Computed values

With DFT (r2SCAN), we obtain for the Ir-N pair (Ir on Cu's site and interstitial N) in Cu (Fm-3m) (108-site supercell, 3.16 Å apart, sharing 3 host neighbours, N beside 6 Cu) a shortest N-Cu distance of 1.92 Å.